Simulation summary

r²SCAN gives BaCaTc₂O₈ [#164] a mean atomic volume of 18.7 A^3/atom.